Computed values

LAK on r²SCAN geometries run on amorphous InGaZnO4 quenched at 270 K/ps, H atom (of a hydroxyl; nearest O at 0.971 and 1.97 Å; its O has Ga at 1.92 Å (which has 5 O), Zn at 2.01 Å (4 O), In at 2.50 Å (5 O)) at interstitial H (charge -1; as a hydroxyl; nearest metals Zn at 2.4 Å, Ga at 2.4 Å, Ga at 2.5 Å, In at 2.7 Å and Zn at 2.7 Å) (remark: such values missed their lab check, which had only other elements; a learned potential made the glass; the structure isn't a minimum in HSE06; it may ionize in a larger cell; metals trap two of the electrons, and in HSE06 such forms are almost never as stable as charge +1) finished: ²H C_Q = 0.278 MHz, asymmetry ηQ of the quadrupole coupling tensor = 0.05